Computed values

Y2Sc3N5 [C2/m] by GGA-PBEsol => unit-cell edge length a 10.85 Å, b-axis lattice constant 3.280 Å, c-axis length 8.044 Å